formula	symmetry	case	theory	remark	result
4H-SiC	P63mc	Li on Si's site, on the 2a site with 4 C neighbours at a mean 1.88 Å	DFT (r2SCAN)	-	Bader charge of the Li atom (defect charge 0) 0.86 e; Bader charge of the Li atom (defect charge -1) 0.85 e; Bader charge of the Li atom (defect charge -2) 0.85 e; Bader charge of the Li atom (defect charge -3) 0.84 e
gas-phase dissociation Ni(CNMe) → Ni + CNMe	-	CNMe: methyl isocyanide	B2GP-PLYP-D3(BJ)//ωB97X-D3(BJ)	not checked against measurements; the double hybrid and the other functionals disagree	bond dissociation energy at 0 K 2.61 eV
amorphous Al2O3 on amorphous InGaZn4O7	-	In atom (bonded to 6 O at 2.09 to 2.48 Å; 3.6 Å into the amorphous InGaZn4O7 from the interface) in a stack	hybrid DFT (HSE06)	one small model of the interface	intrinsic-atomic-orbital (IAO) charge of In (ground state) 1.13 e
substitutional tungsten on the selenium sublattice of an unsupported 2H-WSe2 monolayer at 4% tensile biaxial strain	-	-	rev-vdW-DF2	such values missed their lab check	transition level above valence band (+2/+1) -0.45 eV; transition level below conduction band (+2/+1) 1.55 eV; transition level relative to the vacuum level (+2/+1) -5.88 eV; transition level above valence band (+1/0) 0.13 eV; transition level below conduction band (+1/0) 0.96 eV; transition level relative to the vacuum level (+1/0) -5.29 eV
amorphous oxide with a metal composition of In:Ga:Zn = 5:1:3	-	H atom (neighbours Zn at 1.72 Å (which has 4 O), In at 1.97 Å (5 O); nearest O at 2.50 and 2.63 Å) at interstitial H (charge -1; as H on metal; nearest metals Zn at 1.7 Å, In at 2.0 Å, In at 3.0 Å, Zn at 3.1 Å and In at 3.5 Å)	HSE06 on r²SCAN geometries	such values missed their lab check, which had only other elements; a learned potential made the glass; usually not the lowest form at this charge	quadrupole coupling C_Q of ²H 0.040 MHz; field-gradient asymmetry η 0.78
amorphous Y2O3	-	reaction Y-O + H2O → Y-OH + H-O of one molecule with one Y-O bond, at one 2.27 Å bond picked for a low product and as typical, with the attacked Y bonded to 7 O, and the leaving O to 4 Y at angles of 93°, 123° and 133° to the bond	rev-vdW-DF2 on r²SCAN+rVV10 geometries	the same calculation in r2SCAN+rVV10 missed its lab check on reaction energies; a learned potential made the glass; other bonds change too; the search is unsure in glasses with a metal; the attacked bond doesn't fully break	reaction energy (from the free gas and the empty glass, negative if favourable) -1.32 eV
gas-phase reaction ZrCp2(OtBu)2 → ZrCp2(OH)(OtBu) + Me2C=CH2	-	-	r²SCAN-D4//PBE0-D3(BJ)	not checked against measurements	reaction enthalpy at 298 K 72.0 kJ/mol
F-covered NiAl(110) at a coverage of 26.0 F atoms/nm², starting from the clean surface	-	removal of one surface atom as AlF3(g), periodic surface cell, 0.92 nm² in area	rev-vdW-DF2//r²SCAN+rVV10	not checked against measurements; a rebuilt layer, which a real surface needn't reach; an upper bound	removal energy (at the easiest site found, with any ligands taken from the surface) 2.43 eV
H–He pair (neutral atoms, isolated)	-	lowest-lying state found, measured from the free-atom dissociation limit	scalar-relativistic PBE0	not checked against measurements	interaction energy (1.2 Å apart) 1.068 eV; interaction energy (1.3 Å apart) 0.800 eV; interaction energy (1.4 Å apart) 0.597 eV; interaction energy (1.5 Å apart) 0.443 eV; interaction energy (1.6 Å apart) 0.327 eV; interaction energy (1.8 Å apart) 0.175 eV
amorphous SiO2 with 4.1 OH per nm²	-	reaction O-[C3H9Si]* + Si2Cl6 → O-Si(SiCl3)Cl2* + [C3H9Si]Cl at a full inhibitor layer of (dimethylamino)trimethylsilane (bound by SiMe3(NMe2) + H* → SiC3H9* + C2H7N; 2.8 per nm²), less one molecule per cell,, 1.45 nm² cell, gas at 10 Pa	transition-state theory on optB88-vdW//r²SCAN+rVV10	not checked against measurements; a higher saddle may lie on the way; one patch of a glass that a learned potential made; the slab has a lower form; with estimated vibrations	log10 of the net rate per site in s⁻¹, ignoring competing reactions (250 °C) -17.5; log10 of the net rate per site in s⁻¹, ignoring competing reactions (400 °C) -13.9; log10 of the net rate per site in s⁻¹, ignoring competing reactions (550 °C) -11.6
perovskite modification of CdTiO3	-	stress-free, space group Pna21, pseudocubic axes a ≤ b ≤ c, single domain at 0 K and fixed strain	DFT (LDA)	the same calculation in r2SCAN+rVV10 missed its lab check; the cell is polar, so this may be a frozen ferroelectric's response	lowest principal static permittivity 134; middle principal static permittivity 143; highest principal static permittivity 209
θ-tantalum(III) nitride	P-6m2, #187	vacancy-assisted diffusion of substitutional zinc on tantalum sites, path: the lowest for long-range travel within one plane	DFT (r2SCAN)	not checked against measurements	migration barrier 2.89 eV; migration volume (positive if pressure raises the barrier) 3.0 Å³; slope of the migration barrier with tensile biaxial strain in the (001) plane -182 meV/%; slope of the migration barrier with tensile strain under uniaxial stress along [100] (minimum over orientations) -99 meV/%; slope of the migration barrier with tensile strain under uniaxial stress along [100] (maximum over orientations) 5 meV/%